Calculated properties

[LDA] Hf0.5Zr0.5O2:Mg (Pca2₁, 3.12% cation-site substitution, 1.56% of O sites vacant for charge balance), (111) layer under equibiaxial strain of -1%, one Zr16Hf15MgO63 special quasi-random cell, domain-wall-free switching through Pbcm with oxygen displaced across the cation layers (remark: not checked against measurements): switching barrier = 140.7 meV per formula unit, energy of the reversed state relative to the start, with the dopants left in place = 0.8 meV per formula unit, spontaneous polarization (half the charge switched along c) = 65.2 μC/cm²
[CCSD(T)//ωB97X-D3(BJ)] Ir(NH2) + Cl channel of gas-phase IrCl(NH2) dissociation (remark: not checked against measurements; a ground state's spin is unsure; spin-contaminated): bond dissociation energy at 0 K = 3.90 eV
[ωB97M-V//r²SCAN+rVV10] amorphous GaF3, reaction Ga(hfac)2* + F* + Hhfac(g) → Ga(hfac)3* + HF(g) at a top Ga atom (originally bonded to 5 F), 1.39 nm² cell (remark: not checked against measurements; a state may be metastable; crowded by its periodic images; one site of one small amorphous model): reaction energy of the ligand's uptake = 0.46 eV
[r²SCAN+rVV10] SiH3Cl on bare C54-phase TiSi2(001), coverage 0.64 per nm², reacted: split into SiH3 (on Si and Ti) and Cl (on Ti), 1 Si-Cl bond opened (remark: not checked against measurements; the thin slab distorts; the surface is metastable, as it has a lower form; other products may be lower): reactive adsorption energy from the gas (negative if exothermic) = -2.46 eV
[ωB97M-V//PBE0-D3(BJ)] gas-phase reaction [Ti(NH2)4]2 → 2 Ti(NH2)4 (remark: not checked against measurements; unsure, as CCSD(T) disagrees): dissociation enthalpy at 298 K = 98.6 kJ/mol, Gibbs energy of reaction at 298 K and 1 bar = 30 kJ/mol, Gibbs energy of reaction at 500 K and 1 bar = -17 kJ/mol, Gibbs energy of reaction at 700 K and 1 bar = -64 kJ/mol
[LAK on r²SCAN geometries] amorphous In-Ga-Zn oxide (In:Ga:Zn = 4:2:3), O atom (bonded to 1 In, 1 Ga and 1 Zn; 2.80 Å from the defect) at interstitial H (charge -1; as H on metal; nearest metals Zn at 1.7 Å, In at 2.0 Å, Ga at 2.5 Å, Zn at 3.0 Å and In at 3.1 Å) (remark: such values missed their lab check; a learned potential made the glass; usually not the lowest form at this charge; includes a lasting rearrangement of the glass): quadrupole coupling C_Q of ¹⁷O = 3.54 MHz
[r²SCAN+rVV10] OH-covered monoclinic HfO2(-111) (2.3 terminal OH nm⁻², 2.3 bridging OH nm⁻²), band of the bend of OH bonded to two Hf (the 3rd highest in wavenumber of 5 such; one mode per cell) at the reacting site after the step O-H* + HfI4 → O-HfI3* + HI, computational cell 1.3 nm² in area (remark: not checked against measurements; the product may have lower forms): infrared intensity (per cell, field normal to the surface) = 4.4 km/mol
[harmonic transition-state theory on r²SCAN+rVV10//rev-vdW-DF2] conversion of AlCl* + H* to Al* + HCl* over the rhodium (111) surface (remark: the same calculation in rev-vdW-DF2 missed its lab check on barriers; the slab's lower magnetic state isn't used): log10 of the forward rate constant in s⁻¹ (200 °C, per site at unit coverages) = -9.8, log10 of the forward rate constant in s⁻¹ (300 °C, per site at unit coverages) = -5.6, log10 of the forward rate constant in s⁻¹ (400 °C, per site at unit coverages) = -2.6, log10 of the backward rate constant in s⁻¹ (300 °C, per site at unit coverages) = 12.7
[PBEsol on HSE06 geometries] sinoite (disilicon dinitride oxide), C_N-V_N, charge -1, spin 1/2, about C1 symmetry, nucleus: N with 3 Si at 1.70 to 1.75 Å, 1.75 Å from the atom with the most spin: isotropic ¹⁴N hyperfine coupling a = 24.6 MHz, axial ¹⁴N hyperfine coupling b (A∥ = a + 2b) = 2.23 MHz, quadrupole coupling eQVzz/h of ¹⁴N = -2.10 MHz, net spin on the atom (in its Voronoi cell) = 0.051 electrons
[B2GP-PLYP-D3(BJ)//ωB97X-D3(BJ)] dissociative electron attachment to gas-phase SnF2(OH)2 yielding SnF(OH)2⁻ + F (remark: not checked against measurements): thermochemical threshold energy at 0 K = 1.31 eV
[scalar-relativistic r²SCAN] H + Ti system (two neutral atoms in free space), lowest state found, positive when the dipole vector (− to +) points toward Ti: dipole moment (0.25 Å apart) = -0.07 D, dipole moment (0.3 Å apart) = -0.07 D, dipole moment (0.35 Å apart) = 0.01 D, dipole moment (0.4 Å apart) = 0.16 D, dipole moment (0.45 Å apart) = 0.35 D, dipole moment (0.5 Å apart) = 0.57 D
[r²SCAN+rVV10] lone Fe adatom on a suspended h-BN sheet, one layer thick, with a tetravacancy of one N and its three neighbours, its 6 edge atoms each saturated with one H, adsorbed state, relaxed (remark: this method missed its lab check): distance from the sheet's mid-plane = 1.94 Å
[r²SCAN+rVV10 on rescaled rev-vdW-DF2 geometries] substitutional Ni at the Si site 5.4 Å below the Sc-terminated ScSi(010) surface, axes c < a < b (remark: the same calculation in rev-vdW-DF2 missed its lab check on pure metals; run without spin, though it may be magnetic): substitution energy (Ni taken from ferromagnetic solid Ni, Si returned to solid Si) = 0.94 eV
[r²SCAN] Cu diffusion along the (11-24)[1-100] symmetric tilt grain boundary in hcp Ru (remark: this method missed its lab check): migration barrier of the pair of substitutional Cu and a vacancy on Ru sites (along [1-100]) = 1.64 eV, migration barrier of the pair of substitutional Cu and a vacancy on Ru sites (along [22-4-3]) = 1.67 eV, migration barrier of the Cu interstitial or interstitialcy (along [1-100]) = 2.19 eV, migration barrier of the Cu interstitial or interstitialcy (along [22-4-3]) = 1.90 eV
[transition-state theory with Eckart tunneling on ωB97M-V//ωB97X-D3(BJ)] the gas-phase abstraction Ru(cymene)(tmm) + OH → Ru(cyclo[C(CH(CH2)(CH3))CHCHC(CH3)CHCH])(tmm) + H2O, cymene: p-cymene, tmm: trimethylenemethane (remark: not checked against measurements): log10 of the rate constant in cm³ molecule⁻¹ s⁻¹ (100 °C, high-pressure limit) = -13.7, log10 of the rate constant in cm³ molecule⁻¹ s⁻¹ (200 °C, high-pressure limit) = -13.6, log10 of the rate constant in cm³ molecule⁻¹ s⁻¹ (300 °C, high-pressure limit) = -13.6, log10 of the rate constant in cm³ molecule⁻¹ s⁻¹ (400 °C, high-pressure limit) = -13.5
[PW6B95-D3(BJ)//ωB97X-D3(BJ)] gas-phase silylation Mo((CH3)3CN)2(N(CH3)2)2 + SiH4 → Mo((CH3)3CN)2(N(CH3)2)(SiH3) + HN(CH3)2 (remark: not checked against measurements): activation enthalpy at 298 K (from separated reactants, singlet path) = 120.8 kJ/mol
[ωB97M-V//ωB97X-D3(BJ)] IrO2⁻ + OH dissociation channel of gas-phase IrO2(OH)⁻ (remark: not checked against measurements): dissociation energy at 0 K = 2.29 eV
[harmonic transition-state theory on r²SCAN+rVV10//rev-vdW-DF2] decomposition of surface-bound CHNH2 to surface-bound CHNH and hydrogen adatom on Cu(111) (remark: the same calculation in rev-vdW-DF2 missed its lab check on barriers): log10 of the forward rate constant in s⁻¹ (200 °C) = 3.3, log10 of the forward rate constant in s⁻¹ (300 °C) = 5.0, log10 of the forward rate constant in s⁻¹ (400 °C) = 6.2, log10 of the backward rate constant in s⁻¹ (300 °C, per site at unit coverages) = 3.3
[HSE] Si dangling bond (backed by one Ge, one O and one Si) with added O near the interface of HfO2/SiO2 on Si0.75Ge0.25(001) strained to Si, 0.6 Å into Si0.75Ge0.25 from interface 1 (top (001) face of Si0.75Ge0.25, in contact with SiO2) (remark: one site in one model; the site was built around H, so may be tight; a lower structure may be missing; the passivant also bonds to other atoms; not checked against measurements): binding energy (positive if bound) relative to a free O atom (charge -1 before and after) = 6.79 eV, binding energy (positive if bound) relative to a free O atom (Fermi level at mid-gap of Si0.75Ge0.25) = 6.12 eV, binding energy (positive if bound) relative to a free O atom (Fermi level at the CBM of Si0.75Ge0.25) = 6.57 eV
[r²SCAN-D4//ωB97X-D3(BJ)] the gas-phase dissociative ionization e⁻ + GaH2(NHMe) → GaH(NHMe)⁺ + H + 2 e⁻ (remark: not checked against measurements): thermochemical threshold energy at 0 K = 10.16 eV
[r²SCAN] amorphous In-Ga-Zn-O (In:Ga:Zn = 10:1:1), O atom (neighbours Zn at 2.01 Å (which has 5 O), In at 2.12 Å (5 O), In at 2.19 Å (6 O), In at 2.24 Å (6 O); 2.55 Å from the defect) at an O vacancy holding one H (charge +1; as H on metal; the missing O was bonded to 4 In; nearest metals In at 2.0 Å, In at 2.3 Å, In at 2.6 Å, In at 2.7 Å and Ga at 3.4 Å) (remark: such values missed their lab check; a learned potential made the glass): quadrupole coupling C_Q of ¹⁷O = -1.37 MHz, field-gradient asymmetry η = 0.44
[ωB97M-V/SMD//B3LYP-D4] aqueous Si-N scission with OH⁻ as the etching species (Si(OH)3-NHCH3 cluster for SiCN), 3 additional explicit water molecules, 1 M etchant, associative mechanism (remark: this method missed its lab check): Gibbs energy of the fourth transition state relative to the separated reactants (Si-N breaks, 25 °C) = -13.5 kJ/mol, Gibbs energy of the product complex relative to the separated reactants (25 °C) = -56.9 kJ/mol
[LAK on r²SCAN geometries] amorphous In-Ga-Zn-O (In:Ga:Zn = 1:3:6), O atom (bonded to 1 In, 1 Ga and 1 Zn; 3.73 Å from the defect) at an O vacancy holding one H (charge -1; as H on metal; the missing O was bonded to 1 Ga and 2 Zn; nearest metals Ga at 1.5 Å, Zn at 1.7 Å, Zn at 1.8 Å, Zn at 2.7 Å and Ga at 3.3 Å) (remark: such values missed their lab check; a learned potential made the glass; metals trap two of the electrons, and in HSE06 such forms are almost never as stable as charge +1): quadrupole coupling C_Q of ¹⁷O = 4.50 MHz
[transition-state theory on HSE06-D3(BJ)//r²SCAN+rVV10] H-passivated AlN(0001), reaction GaH(g) + H* → GaH2* (insertion in a surface bond) at a surface Al atom, fractional H surface coverage 0.75, slab supercell with 1.00 nm² surface area per side (remark: not checked against measurements): log10 of the rate constant of crossing the barrier in s⁻¹ (from the adsorbed state, 1100 °C) = 8.4, log10 of the rate constant of crossing the barrier in s⁻¹ (from the adsorbed state, 1350 °C) = 9.2, log10 of the rate constant of crossing the barrier in s⁻¹ (from the adsorbed state, 1600 °C) = 9.7
[harmonic transition-state theory on rev-vdW-DF2] MoCl5* + H* → MoCl4* + HCl* over Mo(110) at an H precoverage of 10.7 per nm², slab area 1.12 × 10⁻¹⁴ cm² per cell (remark: this method missed its lab check on clean surfaces' barriers; the layer rearranges into a higher form than its reference, and a lower one may exist; an adsorbed state may be short-lived; it may split as it lands; a ligand has nearly left the adsorbed molecule; only an estimate, as no saddle converged; may be too fast, as any rise to the separated fragments isn't counted): log10 of the forward rate constant in s⁻¹ (200 °C, per site at unit coverages) = -5.6, log10 of the forward rate constant in s⁻¹ (300 °C, per site at unit coverages) = -2.3, log10 of the forward rate constant in s⁻¹ (400 °C, per site at unit coverages) = 0.0
[r²SCAN-D4//ωB97X-D3(BJ)] removal of NH3 from gaseous YCl3(NH3) to leave YCl3 (remark: not checked against measurements): bond dissociation energy at 0 K = 1.46 eV
[a collision-limit estimate on r²SCAN-D4//PBE0-D3(BJ)] the gas-phase reaction Pb(OtBu)2 → Pb(OtBu) + OtBu (remark: not checked against measurements): log10 of an upper bound on the high-pressure rate constant in s⁻¹ (200 °C) = -9.3, log10 of an upper bound on the high-pressure rate constant in s⁻¹ (300 °C) = -4.2, log10 of an upper bound on the high-pressure rate constant in s⁻¹ (400 °C) = -0.6
[HSE] wurtzite GaN with Dy on 25% of the cation sites, stress-free, one quasi-random Ga36Dy12N48 cell, single domain (remark: not checked against measurements): piezoelectric constant e33 = 1.48 C/m², piezoelectric constant e31 = -0.58 C/m², piezoelectric constant e15 = -0.31 C/m², piezoelectric constant e31,f of a clamped film = -1.24 C/m²
[vdW-DF2] CO precursor or reactant on an unpassivated cubic TaN (100) surface, distorted, associative (non-dissociative) adsorption at 0.65 nm⁻² (remark: the same calculation in r2SCAN+rVV10 missed its lab check; the thin slab distorts; the surface is metastable, as it has a lower form; at best metastable, as a reacted form is lower in r2SCAN+rVV10; a bond of the surface opens): adsorption energy (negative if bound) = -1.61 eV
[r²SCAN with HSE06 band edges + a polaron self-interaction correction] HfZrO4 (HZO) in P-1, triclinic, Er_Zr, alloy with an ordered atomic arrangement (remark: a charge may not be stable; such peaks were too low in GaN; this method missed its lab check on levels): emission peak if radiative (electron capture at charge 0) = 3.54 eV
[DD-r²SCAN] InGaZnO4 (IGZO) in P2/m, monoclinic, Co_Ga, ordered cation sublattice, most stable configuration taken separately for each charge state (remark: the supercell may bias an open shell's anisotropy; not checked against measurements): lowest principal value of the elastic dipole (positive if it expands the crystal) (charge -1, Fermi level at the valence band top) = -0.1 eV, middle principal value of the elastic dipole (positive if it expands the crystal) (charge -1, Fermi level at the valence band top) = 3.6 eV, highest principal value of the elastic dipole (positive if it expands the crystal) (charge -1, Fermi level at the valence band top) = 6.7 eV
[HSE] zinc-blende AlAs, Br on As's site: highest stable charge = 2 e, lowest stable charge = 0.00 e